compound, space group, case, theory, result
In4GaNAs4, I-4, -, DFT (r2SCAN), formation energy -0.30 eV per atom
Nb4N5, I4/m, "sodium-on-niobium substitution, Na doping level: 6.25%", hybrid DFT (HSE06), electronic density of states near the Fermi level (within about 0.4 eV) 0.113 states/eV per atom
CaCoSb2, -, "(101) film, ~8 Å thick, indexed on the ordered crystal's axes, outermost Sb replaced by Sn", hybrid DFT (HSE06), work function φ 3.82 eV
InGa2N2As, P3m1, "neutral arsenic vacancy, 24-atom supercell", DFT-PBEsol, electronic density of states near the Fermi level (within about 0.4 eV) 0.233 states/eV per atom